Calculations on the reaction SiHCl3* → SiCl3* + H* on Ni/Si-terminated NiSi(111) with harmonic transition-state theory on RPBE//rev-vdW-DF2 (remark: the reactant is unbound in this method, so this means little) yield a log10(k$_{f}$/s⁻¹) at 200 °C of 6.6, a log10(k$_{f}$/s⁻¹) at 300 °C of 7.5 and a log10(k$_{f}$/s⁻¹) at 400 °C of 8.1.
With harmonic transition-state theory on r²SCAN+rVV10//rev-vdW-DF2, we obtain for the reaction N2* → 2 N* on Al-terminated θ-CuAl2(001) (remark: the same calculation in rev-vdW-DF2 missed its lab check on barriers; the surface itself rearranges) a log10(k$_{f}$/s⁻¹) at 200 °C of 6.4, a log10(k$_{f}$/s⁻¹) at 300 °C of 7.5 and a log10(k$_{f}$/s⁻¹) at 400 °C of 8.4.
With harmonic transition-state theory on optB88-vdW//rev-vdW-DF2, we obtain for the reaction AlH2(EtCp)* → AlH(EtCp)* + H* on Al-terminated RuAl(100) (remark: the same calculation in rev-vdW-DF2 missed its lab check on barriers) a log10(k$_{f}$/s⁻¹) at 200 °C of 3.9, a log10(k$_{f}$/s⁻¹) at 300 °C of 5.6, a log10(k$_{f}$/s⁻¹) at 400 °C of 6.8, a log10 of the backward rate constant in site⁻¹ s⁻¹ at 300 °C and unit coverages of 11.4 and a log₁₀ of the surface reaction probability per collision from the gas phase at 300 °C of 0.0.
With harmonic transition-state theory on r²SCAN+rVV10//rev-vdW-DF2, we obtain for the reaction SiCH3* → CH3* + Si* on Co(0001) (remark: the same calculation in rev-vdW-DF2 missed its lab check on barriers) a log10(k$_{f}$/s⁻¹) at 200 °C of -1.7, a log10(k$_{f}$/s⁻¹) at 300 °C of 0.8, a log10(k$_{f}$/s⁻¹) at 400 °C of 2.6 and a log10 of the backward rate constant in site⁻¹ s⁻¹ at 300 °C and unit coverages of 6.5.
With harmonic transition-state theory on r²SCAN+rVV10//rev-vdW-DF2, we obtain for the reaction Mo(N(CH3)2)* → Mo(CH3NCH2)* + H* on Mo(110) (remark: the same calculation in rev-vdW-DF2 missed its lab check on barriers) a log10(k$_{f}$/s⁻¹) at 200 °C of 6.9, a log10(k$_{f}$/s⁻¹) at 300 °C of 7.9, a log10(k$_{f}$/s⁻¹) at 400 °C of 8.7 and a log10 of the backward rate constant in site⁻¹ s⁻¹ at 300 °C and unit coverages of -0.4.
With harmonic transition-state theory on rev-vdW-DF2, we obtain for the dissociation of adsorbed Al(CH$_{3}$)I$_{2}$ into adsorbed AlI$_{2}$ and CH$_{3}$ on the Al-terminated Al$_{3}$Ti(110) surface (remark: this method missed its lab check on barriers) a log10(k$_{f}$/s⁻¹) at 200 °C of 9.1, a log10(k$_{f}$/s⁻¹) at 300 °C of 9.6, a log10(k$_{f}$/s⁻¹) at 400 °C of 10.0, a log10 of the backward rate constant in site⁻¹ s⁻¹ at 300 °C and unit coverages of 11.1 and a log₁₀ of the surface reaction probability per collision from the gas phase at 300 °C of 0.0.
Calculations on the reaction Ir(MeCp)(chd)* → Ir(cyclo[CH2CHCHCHCHCH])(MeCp)* + H* on Ir(211) (chd: 1,3-cyclohexadiene) with harmonic transition-state theory on r²SCAN+rVV10//rev-vdW-DF2 (remark: the same calculation in rev-vdW-DF2 missed its lab check on barriers; DFT didn't follow the whole path) yield a log10(k$_{f}$/s⁻¹) at 200 °C of 2.1, a log10(k$_{f}$/s⁻¹) at 300 °C of 3.9, a log10(k$_{f}$/s⁻¹) at 400 °C of 5.2 and a log₁₀ of the surface reaction probability per collision from the gas phase at 300 °C of 0.0.
With harmonic transition-state theory on rev-vdW-DF2, we obtain for the reaction SiFI* → SiI* + F* on Si-terminated C49-TiSi2(021) (axes a < c < b) (remark: this method missed its lab check on barriers) a log10(k$_{f}$/s⁻¹) at 200 °C of 4.7, a log10(k$_{f}$/s⁻¹) at 300 °C of 6.1, a log10(k$_{f}$/s⁻¹) at 400 °C of 7.1 and a log10 of the backward rate constant in site⁻¹ s⁻¹ at 300 °C and unit coverages of 4.0.